Crystal	Symmetry	System	Theory	Calculated E_gap [eV]	measured
RbCN₅O₂	Cc, no. 9	-	GW (G₀W₀@PBE)	6.37	-
C₃NH₅Br	-	two-dimensional (2D) nanosheet	mBEEF	4.38	-
CoN	P-6m2, no. 187	-	MS-PBEl	0.00	-
ordered Cu₂SiTe₀.₅Se₂.₅	Cm, no. 8	-	HSE06 hybrid DFT	0.84	-
CeRu2CP	Cmcm	-	DFT (PBEsol)	0.00	-
La₂Ag₃Au	Pmm2, no. 25	-	BEEF-vdW	0.00	-
RuCuAl₃	I4mm, no. 107	[110], [001] shear strain component = +4.5%	DFT (PBEsol)	0.00	-
Ga₃Al₃Sb₂PAs₃	Cm, no. 8	ε = +3% along [100], all other strain components zero	HSE06 hybrid DFT	1.52	-
Ge6SSeTe4	P-3m1	-	r2SCAN meta-GGA	0.20	-
SrZrN₂	R-3m, no. 166	-	M08-HX	3.38	-
graphite (C)	P6₃/mmc, no. 194	[11-20], [0001] shear strain component = +3%	HSE06 hybrid DFT	0.00	unstrained C (graphite, P63/mmc): band gap = 0.0 eV (0 K)
ordered Zr₀.₅Ti₀.₅Se₂	P2/m, no. 10	-2% biaxial strain parallel to (001)	DFT-LDA	0.00	-
Ge₂HgS₂Te	P-3m1, no. 164	under 3 GPa	AM05	0.00	-
Mg₆Si₂NF	Fm-3m, no. 225	-1.6% biaxial strain parallel to (111)	DFT (PBEsol)	0.00	-
Au₅Ag₄Bi	P3m1, no. 156	lattice parameters set to Au₅In₄Bi values	r2SCAN+SOC	0.00	-
Rb₂CsNbO₄	Aem2, no. 39	-	optB86b-vdW	3.20	-